Computed values

Formula	Symmetry	Case	Method	Remark	Result
alpha′-Ag3In	-	Ru_Ag, 1/24 substitution	PBEsol	doubtful	ΔE_sub 1.10 eV
BaSr7Ti8O24	Pm-3m	V_O⁰ (site 1 of 2), 40-atom cell, μi = μi(pure element)	PBEsol	doubtful: the cells may be in different spin or electronic states, so their differences needn't come from the stated change	formation energy 5.33 eV
Mg2SiGeO6	C2/m	-	MACE-MPA-0 (machine-learned potential)	-	average volume per atom 8.9 Å³/atom
KTlCl2	R3m	(11-20) face, film 10.8 angstroms in thickness	LDA	-	calculated VBM–CBM gap 3.68 eV
WAl12	Im-3	vanadium substituting for W, 1/4 substitution	r2SCAN	doubtful	mean density of states in a window of roughly ±0.4 eV centred on EF 0.353 states/eV per atom
Ca3Hg2As3P	Cm	-	r2SCAN	-	calculated density 6.065 g/cm^3; mean nearest-neighbour distance 2.729 angstrom; a-axis length 15.64 angstrom; lattice constant b 4.354 angstrom; unit cell dimension c 6.777 angstrom; interaxial angle β in the conventional cell 112.8 degrees
K2P2O5F2	C2/c	Sb_P, 1/8 substitution	HSE06	-	calculated max. energy gap near EF 5.137 eV; calculated occupied-unoccupied gap 5.137 eV
HfRhAl	Pnma	(100) face, film 12.6 angstroms in thickness	r2SCAN+SOC	-	electron work function 3.24 eV
TaMoS4	Pc	sheet, 1 layer thick	HSE06+D3(BJ)	-	electron work function 6.23 eV
ScTl2BiSe4	P2/m	Tl_Bi⁰, 32-atom cell, μi = μi(pure element)	PET-OMat-S (machine-learned potential)	-	formation energy 0.79 eV
Sr2Au3Ga4Bi	P-4m2	V_Ga⁰ (site 2 of 3), 30 atoms/cell	PBEsol	doubtful: it relaxed to a cell whose proportions differ from the given one's by over 8%	mean density of states in a window of roughly ±0.4 eV centred on EF 0.415 states/eV per atom
NbW3S6Te2	P3m1	I_S (site 2 of 6), 1/18 substitution	LDA	-	mean density of states in a window of roughly ±0.4 eV centred on EF 0.224 states/eV per atom
Mg2Cd2Se3Te	Cm	Cd_i⁰, 32 atoms/cell	B3LYP	doubtful	calculated max. energy gap near EF 1.329 eV
HoFe3BC	P6_3/mmc	-	mBEEF	doubtful: it includes the strain energy of another functional's geometry	ΔE_mix vs. P6/mmm HoFe3B2 and P6/mmm HoFe3C2 34.12 meV atom⁻¹
Fe2NiTe2	Ibam	sheet, 1 layer thick	HSE06+D3(BJ)	-	calculated VBM–CBM gap 0.00 eV
Zr5VRu4	P4/mmm	-	HSE06	not the ground state; doubtful	mean density of states in a window of roughly ±0.2 eV centred on EF 0.474 states/eV per atom